Computed values

| formula | space group | case | method | result |
|---|---|---|---|---|
| Hf2FeIn | P4/mmm | Co substituting for Fe, 25% Co | WC | density of states within about 0.4 eV of the Fermi level 0.877 states/eV per atom; spin polarisation near the Fermi level 5.00 %; largest spin moment on one atom 0.866 μB |
| RhPt8Al2 | C2/m | - | HSEsol | calculated band gap 0.00 eV |
| (110)-oriented MoAs2 surface | C2/m | t_film = 12.1 Å | r2SCAN | surface energy 1.12 J/m² |
| (11-20)-oriented Sc2ZrN2 surface | R-3m | t_film = 8.0 Å | PBEsol | surface energy 2.23 J/m² |